r²SCAN+rVV10 predicts that rhombohedral AmNa3Br6 (space group R3) has an enthalpy of formation of -1.79 eV/atom.

DFT (r2SCAN) gives hexagonal ZnAgBa (space group P6_3/mmc) an enthalpy of formation of -0.25 eV/atom.

DFT (r2SCAN) gives SrAgGa2Ge (space group Imm2) an enthalpy of formation of -0.42 eV/atom.

DFT (r2SCAN) gives tetragonal MgCeSbN (space group P4/nmm) an enthalpy of formation of -1.13 eV/atom.